Calculated properties

formula & symmetry & system & functional & remark & result & expt. \\
\hline
Sn4SSe7 & Cm, no. 8 & sheet, 1 layer & PBEsol & doubtful & E_vac − E_CBM 5.24 eV & - \\
Mg2RhAl3 & P63/mmc & neutral Mg-on-Rh antisite, 36-atom cell, from the pure elements & LDA & doubtful: it includes the strain energy of another functional's geometry & formation energy E_f 2.64 eV & - \\
PtNi3Si4 (010) & P21/m, no. 11 & 5.1 Å film & r2SCAN & - & mean density of states in a window of roughly ±0.2 eV centred on E_F 0.427 states/eV per atom & - \\
CaF2 (311) & Fm-3m, no. 225 & 8.2 Å film & HSE06 & - & VBM depth below vacuum 8.47 eV & CaF2 (Fm-3m): ionisation energy 11.96 eV (printed as work function, Fermi energy plus half the gap) \\
Lu2CCl2 & R-3m & - & LDA & - & hole conductivity effective mass (directional harmonic mean) 0.899 m₀ & - \\
CrNi4 & I4/m & - & PBEsol+DMFT & - & highest long-lived on-site d-electron moment in the paramagnetic (PM) phase 0.895 Bohr magnetons; highest instantaneous on-site magnetic moment of the d electrons 2.316 Bohr magnetons; m*/m_band 1.779 & - \\
MgCu2SiTe2S2 & Pmn21 & - & MACE-MPA-0 (machine-learned potential) & - & ΔH_f -0.47 eV atom⁻¹ & - \\
ZnInAsSe & R3m, no. 160 & - & PBEsol & - & elastic stiffness coefficient c44 22.75 GPa; Poisson's ratio (Hill) 0.304; longitudinal acoustic velocity (polycrystalline average) 4.113 km s⁻¹; aggregate shear-wave velocity V_S 2.181 km s⁻¹; elastic-constant Debye temperature T_D 246.8 K & - \\
BaBi2F12 & P-1, no. 2 & chlorine dopant on a fluorine site (Cl(F)) (site 4 of 6), 1 in 24 & SevenNet-0+D3(BJ) (machine-learned potential) & - & substitution energy 1.17 eV & - \\
Re3As7 & Im-3m, no. 229 & germanium dopant on an arsenic site (Ge(As)) (next to 1 As and 3 Re), 1 in 28 & OFR2 & - & mean density of states in a window of roughly ±0.4 eV centred on E_F 0.432 states/eV per atom & - \\
CdI2-type SiS2 & - & sheet, 3 layers & HSE06+D3 & - & VBM depth below vacuum 7.02 eV & - \\
YMoN3 & P21/m & (010) surface, 5.4 Å film & TASK & - & theoretical band gap E_g 1.75 eV & - \\